We ran r2SCAN-D4/SMD//B3LYP-D4 with no outer waters on the aqueous conversion of [In(HCO3)(OH)(H2O)4]⁺ (octahedral, singlet, ligand bound by 1 O, protonated at O) to [In(HCO3)(OH)(H2O)5]⁺ (pentagonal bipyramidal, singlet, ligand bound by 1 O, protonated at O) (balanced by liquid water; ligand, in any protonation state: carbonate) (remark: not checked against measurements) and found that its ΔG° at 25 °C is 15.7 kJ mol⁻¹.
When the aqueous conversion of [Ce(C2H6O7P2)(H2O)7]²⁺ (tricapped trigonal prismatic, singlet, ligand bound by 2 phosphoryl O, protonated at alcohol O and phosphoryl O ×2) to [Ce(C2H7O7P2)(OH)(H2O)6]²⁺ (tricapped trigonal prismatic, singlet, ligand bound by 2 phosphoryl O, protonated at alcohol O and phosphoryl O ×3) (balanced by liquid water; ligand, in any protonation state: 1-hydroxyethane-1,1-diphosphonate) is calculated with ωB97M-V/SMD//B3LYP-D4 with no outer waters (remark: not checked against measurements), the ΔG° at 25 °C is 13.5 kJ mol⁻¹.
We ran LC-ωPBE-D3(BJ)/SMD//B3LYP-D4 with no outer waters on the aqueous conversion of [Ta(O2)(OH)4(H2O)]⁻ (distorted pentagonal bipyramidal, singlet, ligand bound by 2 O) to [TaO(O2)(OH)2(H2O)]⁻ (octahedral, singlet, ligand bound by 2 O) (balanced by liquid water; ligand, in any protonation state: peroxide) (remark: not checked against measurements) and found that its ΔG° at 25 °C is 9.8 kJ mol⁻¹.
We ran LC-ωPBE-D3(BJ)/SMD//B3LYP-D4 with no outer waters on the aqueous conversion of [Fe(C2H8N2)2(H2O)2]³⁺ (octahedral, doublet, ligand bound by 4 amine N) to [Fe(C2H8N2)(C2H9N2)(OH)(H2O)2]³⁺ (octahedral, sextet, ligand bound by 3 amine N, protonated at amine N) (balanced by liquid water; ligand, in any protonation state: ethylenediamine) (remark: not checked against measurements) and found that its ΔG° at 25 °C is 12.6 kJ mol⁻¹.
We ran r2SCAN-D4/SMD//B3LYP-D4 with no outer waters on the aqueous conversion of [RuO(HO2)2(O2)(H2O)] (trigonal bipyramidal, triplet, ligand bound by 3 O, protonated at O ×2) to [RuO(HO2)2(O2)(H2O)2] (octahedral, triplet, ligand bound by 3 O, protonated at O ×2) (balanced by liquid water; ligand, in any protonation state: peroxide) (remark: not checked against measurements; a ligand is largely a radical, so the oxidation state is only formal) and found that its ΔG° at 25 °C is 5.7 kJ mol⁻¹.
When the aqueous conversion of [WO2(C2H4NO2)(C2H5NO2)(OH)] (distorted octahedral, singlet, ligand bound by 1 amine N and 2 carboxyl O, protonated at amine N) to [WO2(C2H4NO2)2] (octahedral, singlet, ligand bound by 2 amine N and 2 carboxyl O) (balanced by liquid water; ligand, in any protonation state: glycinate) is calculated with r2SCAN-D4/SMD//B3LYP-D4 with no outer waters (remark: not checked against measurements), the ΔG° at 25 °C is 15.7 kJ mol⁻¹.
When the aqueous conversion of [Zn(C4H5NO4)(H2O)3] (octahedral, singlet, ligand bound by 1 amine N and 2 carboxyl O) to [Zn(C4H5NO4)(H2O)4] (octahedral, singlet, ligand bound by 1 amine N and 1 carboxyl O) (balanced by liquid water; ligand, in any protonation state: L-aspartate) is calculated with r2SCAN-D4/SMD//B3LYP-D4 with no outer waters (remark: not checked against measurements), the ΔG° at 25 °C is 14.5 kJ mol⁻¹.
When the aqueous conversion of [Sn(C2H4O2)(OH)(H2O)2]⁺ (distorted seesaw, singlet, ligand bound by 1 carboxyl O, protonated at carboxyl O) to [Sn(C2H3O2)(H2O)2]⁺ (pyramidal, with the ion at the apex, singlet, ligand bound by 2 carboxyl O) (balanced by liquid water; ligand, in any protonation state: acetate) is calculated with r2SCAN-D4/SMD//B3LYP-D4 with no outer waters (remark: not checked against measurements), the ΔG° at 25 °C is -6.9 kJ mol⁻¹.
We ran ωB97M-V/SMD//B3LYP-D4 with no outer waters on the aqueous conversion of [Ge(OH)2(H2O)] (trigonal pyramidal, singlet) to [Ge(OH)2] (bent, singlet) (balanced by liquid water) (remark: not checked against measurements) and found that its ΔG° at 25 °C is 2.5 kJ mol⁻¹.
We ran r2SCAN-D4/SMD//B3LYP-D4 with no outer waters on the aqueous conversion of [Sn(C2H4O7P2)(H2O)2]²⁻ (distorted seesaw, singlet, ligand bound by 2 phosphoryl O, protonated at alcohol O) to [Sn(C2H5O7P2)(OH)]²⁻ (trigonal pyramidal, singlet, ligand bound by 2 phosphoryl O, protonated at alcohol O and phosphoryl O) (balanced by liquid water; ligand, in any protonation state: 1-hydroxyethane-1,1-diphosphonate) (remark: not checked against measurements) and found that its ΔG° at 25 °C is -3.2 kJ mol⁻¹.
When the aqueous conversion of [RuO2F(OH)2]⁻ (trigonal bipyramidal, singlet) to [RuO2F(OH)2(H2O)]⁻ (octahedral, triplet) (balanced by liquid water) is calculated with ωB97M-V/SMD//B3LYP-D4 with 12 explicit outer waters and a learned potential's vibrations (remark: not checked against measurements; unsure by about 10 kJ/mol; a closed shell was kept, though an open one is lower), the ΔG° at 25 °C is 23.0 kJ mol⁻¹.
When the aqueous conversion of [Cd(C2H4NO2)(H2O)4]⁺ (octahedral, singlet, ligand bound by 1 amine N and 1 carboxyl O) to [Cd(C2H4NO2)(H2O)3]⁺ (trigonal bipyramidal, singlet, ligand bound by 1 amine N and 1 carboxyl O) (balanced by liquid water; ligand, in any protonation state: glycinate) is calculated with PBE0-D3(BJ)/SMD//B3LYP-D4 with no outer waters (remark: not checked against measurements), the ΔG° at 25 °C is 3.7 kJ mol⁻¹.
When the aqueous conversion of [AlF5(H2O)]²⁻ (octahedral, singlet) to [AlF5]²⁻ (trigonal bipyramidal, singlet) (liquid water as the balancing species) is calculated with PBE0-D3(BJ)/SMD//B3LYP-D4 with no outer waters (remark: not checked against measurements), the ΔG° at 25 °C is -23.1 kJ mol⁻¹.
We ran ωB97M-V/SMD//B3LYP-D4 with no outer waters on the aqueous conversion of [Ga(NH3)3(OH)(H2O)2]²⁺ (octahedral, singlet) to [Ga(NH3)3(OH)]²⁺ (tetrahedral, singlet) (liquid water as the balancing species) (remark: not checked against measurements) and found that its ΔG° at 25 °C is -2.4 kJ mol⁻¹.
We ran r2SCAN-D4/SMD//B3LYP-D4 with no outer waters on the aqueous conversion of [Ag(C2H3O2)(H2O)2] (distorted T-shaped, singlet, ligand bound by 1 carboxyl O) to [Ag(C2H3O2)(H2O)] (linear, singlet, ligand bound by 1 carboxyl O) (balanced by liquid water; ligand, in any protonation state: acetate) (remark: not checked against measurements) and found that its ΔG° at 25 °C is -6.5 kJ mol⁻¹.
When the aqueous conversion of [YF(H2O)7]²⁺ (dodecahedral, singlet) to [YF(H2O)8]²⁺ (capped square antiprismatic, singlet) (balanced by liquid water) is calculated with PBE0-D3(BJ)/SMD//B3LYP-D4 with no outer waters (remark: not checked against measurements), the ΔG° at 25 °C is 17.9 kJ mol⁻¹.